monoclinic BaSnS<sub>2</sub> (P2<sub>1</sub>/c, no. 14) by HSE06@PBE → calculated smallest direct gap 2.462 eV; vs measured: band gap 2.4 eV (monoclinic)